Computed values

silyl-transfer reaction MoO$_2$Br$_2$ + Si$_2$Cl$_6$ → MoO$_2$(SiCl$_3$)Br + SiBrCl$_3$ in the gas phase by ωB97X-D3(BJ) → length of the new silicon–bromine bond in the second reaction product 2.18 Å, Mayer's bond order for the new silicon-bromine bond in the second-listed product 1.25, partial atomic charge of silicon in the second product (Hirshfeld method) 0.32 e